Ag₄GeSb₃Te₈ (R3̄m), Ge_{Te}⁰ defect (next to 3 Ag and 3 Sb), 32-atom supercell by LDA -> electronic density of states near the Fermi level (within about 0.4 eV) 0.370 states/eV per atom
Ta₄Ga₂N (Pbam) by HSE06 -> electronic density of states near the Fermi level (within about 0.4 eV) 0.289 states/eV per atom
MgRh6Si4 (P-6m2) by HSE06 -> electronic density of states near the Fermi level (within about 0.4 eV) 0.267 states/eV per atom
TiCr2O6 (P-31m) by LDA -> electronic density of states near the Fermi level (within about 0.4 eV) 0.461 states/eV per atom, spin polarization near E_F 95.58 %, largest local magnetic moment (spin contribution) 1.599 μ_B